Within r²SCAN, Mo7 Nb1(111) (P4/mmm) is found to have an E_surf of 3.31 J m⁻².